DFT results

compound & case & theory & remark & result \\
\hline
(0001) surface of α-quartz SiO$_2$ bearing 9.7 geminal silanols per nm² & band of the Si-O stretch of OH bonded to Si (3 modes per cell) at the reacting site before the step O-H* + SiMe3(NMe2) → O-SiMe3* + HNMe2, 1.4 nm² surface cell & PBEsol & - & average interatomic distance in the bonds that stretch 1.635 Å \\
bare ruthenium (0001) substrate & band of the Mo-F stretch of F bonded to Mo and Ru (mixed with the skeletal bend at Mo bonded to five F and three Ru; skeletal bend at Ru bonded to F and 9 Ru; the lower in wavenumber of 2 such; one mode per cell) at the reacting site after the step MoF6 → MoF5* + F*, 1.0 nm² surface cell & r2SCAN+rVV10 & the product may have lower forms & average interatomic distance in the bonds that stretch 2.108 Å; bond-projected interatomic force constant in Cartesian coordinates 3.6 eV/Å²; share of the assigned vibration in the band 41 % \\
AlN(10-10), with one OH on each top Al and one H on each top N & band of the antisymmetric Al-N stretch of NH bonded to three Al (one mode per cell) at the reacting site before the step O-H* + HfCl4 → O-HfCl3* + HCl, 0.9 nm² cell & HSE06-D3(BJ) & - & average interatomic distance in the bonds that stretch 1.894 Å \\
hydroxyl-terminated monoclinic HfO$_2$(-111) with 2.3 terminal and 2.3 bridged OH per nm² & band of the Hf-O stretch of OH bonded to two Hf (mixed with the Hf-F stretch of F bonded to Hf and W; the higher in wavenumber of 2 such; one mode per cell) at the reacting site after the step O-H* + WF6 → O-WF5* + HF, 1.3 nm² surface cell & PBEsol & other bonds also changed, which the equation doesn't show; the product may have lower forms & average interatomic distance in the bonds that stretch 2.084 Å \\